DFT results

AgCuCdSiS₄ in No. 82
functional: BLYP
formation energy: -0.5 eV/atom

Pb₃CdS₂Se₂ in No. 160, -2.25% biaxial strain in the (11-20) plane
functional: DFT-PBEsol
hole mass (harmonic mean over directions): 0.243 m_e
energy relative to the unstrained cell: 7.690 meV/atom
mean in-plane stress, positive in tension: -2.157 GPa

Ta₅Ga₃ in No. 140, +1.6% biaxial strain in the (110) plane, other dimensions held
functional: DFT-r2SCAN
mean distance to the nearest neighbour: 2.689 Å
shortest distance from Ga to its first shell of neighbours: 2.589 Å
longest distance from Ga to its first shell of neighbours: 2.992 Å

In₂B₂PAs₃ in No. 8
functional: DFT-PBEsol
formation energy: 0.2 eV/atom